First-principles data

## monoclinic Ge2Pd3Y [C2/m, monoclinic]
r²SCAN results
plasma frequency: 2.95 eV
rms Fermi velocity: 3.60 ×10⁵ m/s
resistivity times mean free path: 22.7 ×10⁻¹⁶ Ω m²
lowest plasma frequency: 2.58 eV
highest plasma frequency: 3.33 eV
resistivity times mean free path along best axis: 18.7 ×10⁻¹⁶ Ω m²

## orthorhombic HLuNi2Si [Cmcm, orthorhombic]
r²SCAN results
plasma frequency: 4.01 eV
rms Fermi velocity: 5.08 ×10⁵ m/s
resistivity times mean free path: 16.3 ×10⁻¹⁶ Ω m²
lowest plasma frequency: 2.97 eV
highest plasma frequency: 4.85 eV
resistivity times mean free path along best axis: 12.5 ×10⁻¹⁶ Ω m²

## Y2InSi2 [Pbam]
r²SCAN results
resistivity times mean free path along worst axis: 35.9 ×10⁻¹⁶ Ω m²

## orthorhombic ErGa2Pd [Cmcm, orthorhombic]
r²SCAN results
field gradient Vzz (Pd): -3.92 ×10²¹ V/m²
field gradient's asymmetry (Pd): 0.94
quadrupole coupling size (Pd): 62.5 MHz
highest NQR line (Pd): 16.7 MHz
field gradient Vzz (Ga): 3.79 ×10²¹ V/m²
field gradient's asymmetry (Ga): 0.25

## tetragonal Pt3RhSb4Sr2 [P-4m2, tetragonal], recoil-free γ-ray resonance absorption by antimony-121
r²SCAN results
mean isomer shift against InSb: 0.75 mm/s

## orthorhombic GaMg3Sn2 [Cmmm, orthorhombic]
r²SCAN results
resistivity times mean free path along worst axis: 12.3 ×10⁻¹⁶ Ω m²

## cubic AuNiPdZn [F-43m, cubic]
r²SCAN results
net magnetic moment: 0.0 μB/atom

## tetragonal CaFeIrP2 [I-4m2, tetragonal]
r²SCAN results
log moment slope with log volume: 1.17
hydrostatic bulk modulus: 74.8 GPa